Ce-substituted Pca2₁ ZrO2, 6.25% of cation sites, one Zr30Ce2O64 quasi-random supercell as a single-domain (111) film, equibiaxial strain of -1%, Voigt axes set with 1 on the long axis and 3 on the polarization vector counted from the fluorite structure
functional: r²SCAN+rVV10
electronic (clamped-ion) part of the piezoelectric coefficient e33: 0.66 C/m²
ion-relaxation contribution to e33: -2.60 C/m²
clamped-ion elastic stiffness constant c33: 426 GPa

surface-bound SiHCH2CHCH2 on IrSi (011) in the b < a < c axis setting, Si-terminated
functional: rev-vdW-DF2
remark: this method missed its lab check
formation energy relative to CH4(g), SiH4(g) and H2(g): 0.76 eV

Ta substituting for Ni at the Σ5 (310)[001] symmetric tilt grain boundary in CsCl-type NiAl, 1.29 solute atoms per nm²
functional: r²SCAN + Landauer transport
remark: this method missed its lab check on pure metals' clean boundaries; may not be converged
solute contribution to the specific grain boundary resistance: 0.401 fΩ m²
ASR (area-specific resistance): 0.976 fΩ m²
mean electron reflectivity: 49.4 %
Landauer conductance per unit area: 0.5063 ×10¹⁵ S/m²

tetragonal (P42/nmc) phase of Hf0.5Zr0.5O2 doped with Ga on 6.25% of cation sites, with 1.56% of the O sites vacant for charge compensation, epitaxially strained to the (001) plane of the polar phase at -1% biaxial strain, in its own lowest-energy orientation, single Hf15Zr15Ga2O63 SQS
functional: HSE06 on r²SCAN+rVV10 geometries
remark: not checked against measurements
calculated VBM–CBM gap (counting any defect levels): 5.79 eV

amorphous Si2N2O (1.7 NH2/nm², 3.4 OH/nm², 3.4 NH/nm²), reaction O-H* + SiCl4 → O-SiCl3* + HCl, supercell area 1.18 nm², p_gas = 10 Pa
functional: transition-state theory on rev-vdW-DF2//r²SCAN+rVV10
remark: this method missed its lab check on sticking probabilities; its edge-sharing tetrahedra may be unusually reactive; one patch of a glass that a learned potential made; the slab has a lower form; with estimated vibrations
base-10 logarithm of the per-site net rate in s⁻¹ at 150 °C, assuming no competing reactions: -2.7
base-10 logarithm of the per-site net rate in s⁻¹ at 250 °C, assuming no competing reactions: -2.3
base-10 logarithm of the per-site net rate in s⁻¹ at 350 °C, assuming no competing reactions: -2.0
base-10 logarithm of the per-site net rate in s⁻¹ at 450 °C, assuming no competing reactions: -1.7

scission of surface-bound Si(CH3)(CHCH2) into surface-bound SiCHCH2 and CH3 on Cu(111)
functional: RPBE//rev-vdW-DF2
remark: not checked against measurements
reaction energy for separately adsorbed reactants and products: 0.74 eV

amorphous Si3N4, surface groups: 4.3 NH2/nm² + 4.3 NH/nm², reaction N-H* + MoCl5 → N-MoCl4* + HCl at a full inhibitor layer of pinacolborane (bound by HBpin + H* → BC6H12O2* + H2; 1.7 per nm²), lateral cell area: 1.16 nm²
functional: r²SCAN+rVV10
remark: not checked against measurements; its edge-sharing tetrahedra may be unusually reactive; one patch of a glass that a learned potential made; other bonds change too; the slab has a lower form
ΔE_rxn (separated reactants → adsorbed products): -0.98 eV
net reaction energy with reactants and products at infinite separation: -0.31 eV

amorphous InZnO_x (In/Zn = 1/1), In atom (bonded to 6 O at 2.09 to 2.28 Å), quenched, defect-free, sample ID 3
functional: DFT (r2SCAN)
remark: such values missed their lab check, which had only other elements; a learned potential made the glass; the sign means little, as η is near 1
nuclear quadrupole interaction constant C_Q(¹¹⁵In): -121 MHz
asymmetry parameter of the nuclear quadrupole interaction: 0.96

one added water molecule (whole or as two hydroxyls) in amorphous In-Ga oxide (In:Ga = 1:2), at a site beside a void where it rests at charge 0 as two hydroxyls, with O bonded to In at 2.12 Å, In at 2.17 Å, and O bonded to Ga at 1.93 Å, In at 2.19 Å, Fermi level at the conduction band minimum, against water vapour
functional: hybrid DFT (HSE06)
remark: a learned potential made the glass; not checked against measurements, and a related check on crystals missed; without dispersion; one site in one model
defect formation energy, q = 0: -0.68 eV

amorphous SiO2 with 4.1×10¹⁴ OH/cm², MoO2Cl2 adsorbed on a full inhibitor layer of butyltrihydroxysilane (bound by Si(nBu)(OH)3 + H* → SiC4H11O2* + H2O; 2.8 per nm²), lateral cell area: 1.45 nm²
functional: transition-state theory on optB88-vdW//r²SCAN+rVV10
remark: not checked against measurements; one patch of a glass that a learned potential made; the slab has a lower form; with estimated vibrations
Arrhenius activation energy for molecular desorption (400 °C): 1.03 eV
log10 of the first-order rate constant for molecular desorption in s⁻¹ at 250 °C: 8.1
log10 of the first-order rate constant for molecular desorption in s⁻¹ at 400 °C: 10.3
log10 of the first-order rate constant for molecular desorption in s⁻¹ at 550 °C: 11.7

H–Si(100)(2×1) with one Si–H bond per dimer atom, band of the skeletal bend at N bonded to two C and Si (mixed with the motion of the slab's own bonds; one mode per cell) at the reacting site after the step Si-H* + Hf(NEtMe)4 → Si-NEtMe* + HfH(NEtMe)3, lateral cell size 1.2 nm²
functional: r²SCAN+rVV10
remark: the product may have lower forms; less sure, as it couples to atoms that were held
portion of the band attributable to the stated motion: 19 %

reaction Mo(CH2CHCH2)Cp(CO)2* + O* → Mo(cyclo[CCHCHCHCH])(CH2CHCH2)(CO)2* + OH* on Mo(111)
functional: harmonic transition-state theory on rev-vdW-DF2
remark: this method missed its lab check on barriers; a lower minimum lies just before the saddle
log10 of the site-normalized forward rate constant in s⁻¹ at unit coverages, 200 °C: 9.7
log10 of the site-normalized forward rate constant in s⁻¹ at unit coverages, 300 °C: 10.3
log10 of the site-normalized forward rate constant in s⁻¹ at unit coverages, 400 °C: 10.7

an interstitial O2 molecule in amorphous InGaZnO4 (cooled at 3 K/ps), charge -2, as a peroxide ion, with O bonded to Ga at 1.98 Å, Zn at 2.28 Å, and O bonded to Ga at 1.92 Å, In at 2.24 Å
functional: DFT (r2SCAN)
remark: a learned potential made the glass
O–O bond length: 1.481 angstrom
highest defect-mode frequency in the harmonic, fixed-host approximation: 888 cm^-1
average partial charge of that oxygen from Bader analysis: -0.71 e

tetragonal (P42/nmc) phase of ZrO2 doped with Gd on 6.25% of cation sites, with 1.56% of the O sites vacant for charge compensation, epitaxially strained to the (111) plane of the polar phase at 0% biaxial strain, in its own lowest-energy orientation, single Zr30Gd2O63 SQS
functional: DFT-PBEsol
remark: not checked against measurements
average ion-clamped dielectric constant ε∞: 5.51

isolated neutral S–Sr diatomic system, lowest-lying state found, classical elastic scattering, repulsive part of the interaction, vs. relative kinetic energy
functional: scalar-relativistic ωB97M-V
remark: not checked against measurements
transport cross-section σtr at E = 100 eV: 4.10 Å²
transport cross-section σtr at E = 300 eV: 2.41 Å²
transport cross-section σtr at E = 1000 eV: 1.14 Å²
transport cross-section σtr at E = 3000 eV: 0.542 Å²

Ti(C2H5)F3* + H* → TiF3* + C2H6* on Al-terminated Al3Ti(110)
functional: RPBE//rev-vdW-DF2
energy barrier measured from the isolated adsorbed reactants: 0.51 eV